| crystal | space group | case | functional | remark | adsorption energy of NH3 calculated with the r²SCAN functional [eV] |
|---|---|---|---|---|---|
| AcRh2Sn | Cmcm | slab: large | r²SCAN | −0.92 eV on another face | -0.61 |
| Ni5Pt3O12(0001) surface | No. 161 | slab: large | r²SCAN | - | -1.21 |
| Ir7Si4 | No. 166 | slab: large | r²SCAN | −1.24 eV and −1.18 eV on other faces | -1.51 |